crystal  system  functional  result
intermediate 2 of the Ge(SiH3)(OH)2-SiH3 + OH⁻ reaction in water (Ge–Si scission, cluster model of SiGe)  1 further explicit water, etchant at 1 mol/L, associative path; at this point: with the bond broken and a new group on the center  B3LYP-D4/C-PCM  germanium–silicon separation along the bond to the leaving group 3.941 Å
third transition structure of aqueous OH⁻ cleaving the Ge-Si bond of GeH2(OH)-SiH3 (SiGe cluster model) with N(CH3)4⁺ present  3 further explicit waters, etchant at 1 mol/L, its parts already together, associative path; at this point: H transfer  B3LYP-D4/C-PCM  germanium–silicon separation along the bond to the leaving group 4.192 Å; abs(ν_imag) 1210 cm⁻¹
the third intermediate in the aqueous oxidation of the Ge-Si bond of Ge(SiH3)F2-SiH3 (a cluster model of SiGe) by HO2⁻  3 further explicit waters, etchant at 1 mol/L, multistep oxidation; at this point: with the bond broken and nothing in its place  B3LYP-D4/C-PCM  germanium–silicon separation along the bond to the leaving group 5.029 Å
intermediate in aqueous ClO⁻ oxidation of the Ge-Si bond in the Ge(SiH3)3-SiH3 SiGe cluster model  3 further explicit waters, etchant at 1 mol/L, multistep oxidation; at this point: with the bond whole  B3LYP-D4/C-PCM  germanium–silicon separation along the bond to the leaving group 2.405 Å